DFT results

compound & space group & method & bulk modulus B0 [GPa] \\
\hline
tetragonal LaAuGa2Al4 & P4/mmm & MACE-MPA-0 (machine-learned potential) & 89 \\
monoclinic ordered Sc4Al0.5In0.5SeS2 & C2/m & PET-OMAD-S (machine-learned potential) & 83 \\
orthorhombic ordered In0.5Al0.5P0.25As0.75 & Cmm2 & PBEsol & 67 \\
FeAl2Cd4 & C2/m & MACE-MPA-0 (machine-learned potential) & 59 \\
rhombohedral MgAlGaHfO6 & R3 & MACE-MPA-0 (machine-learned potential) & 164 \\
tetragonal Ta2Ni3 & P4/nmm & PBEsol & 234 \\
orthorhombic Co3Ni5 & Cmmm & PBEsol & 236 \\
monoclinic TiSn4S8Se2 & C2/m & PET-OMAD-S+D3(BJ) (machine-learned potential) & 45 \\